DFT results

At the ωB97X-D3(BJ) level, the exchange reaction InF3(g) + In(CH3)3(g) → In(CH3)F2(g) + In(CH3)2F(g) shows a r_In–C (new bond in product 1) of 2.11 Å, an In-C Mayer BO (bond formed, product 1) of 1.10, a Hirshfeld stockholder charge on the first product's indium atom of 0.81 e, an In-F bond length in the second product (bond formed by the reaction) of 1.98 Å, a Mayer's bond order for the new indium-fluorine bond in the second-listed product of 0.78 and a q_Hirshfeld(In) in product 2 of 0.68 e.